## ScNbOs2 (space group Fm-3m, #225)
phonons alone in PBEsol, at 300 K results
electron mean free path at 300 K: 78.1 nm

## thorium nitride bromide (space group P4/nmm, #129), temperature: 300
PBEsol results
largest principal value of the PBEsol BTE lattice thermal conductivity tensor at 300 K: 9.96 W/(m K)
smallest eigenvalue of the κ_lat tensor at T = 300 K (PBEsol): 1.25 W/(m K)
anisotropy factor of κ_lat at T = 300 K (maximum/minimum, PBEsol functional): 8.0
average κL at 300 K without isotope scattering (PBEsol, phonon BTE): 7.10 W/(m K)
PBEsol-BTE average phonon linewidth normalized by frequency at 300 K: 1.0 %
phonon mean free path at 50% cumulative lattice thermal conductivity at 300 K (BTE, PBEsol): 20.3 nm

## LuCu2Se2I (space group R-3m, #166)
HSE06 results
E_form: -0.96 eV atom⁻¹

## Hf6Cu8Be15 (space group Fm-3m, #225)
r2SCAN, from the optical spectrum results
intraband plasma energy ħω_p: 3.14 eV